Compound & Symmetry & observed & Theory & Debye temperature [K] \\
\hline
YGG (Y3Ga5O12) & - & Debye temperature 585 K (garnet, from elastic constants) & HSEsol & 589 \\
Cr & Im-3m & Debye temperature 630 K (low-temperature value) & HSEsol & 585 \\